Within r2SCAN with HSE06 band edges, the Zr$_2$Pd/GaN(10$\bar{1}$0) interface (remark: this method failed its lab check) is found to have an electron barrier of 0.71 eV and a hole barrier of 2.44 eV.
Within r2SCAN+rVV10 with HSE06 band edges, a MoP(10$\bar{1}$0) [P$\bar{6}$m2]/MgS(100) [Fm$\bar{3}$m] stack (remark: this method failed a lab check: a barrier's change between two metals on one substrate) is found to have an electron barrier of 1.91 eV and a hole barrier of 1.92 eV.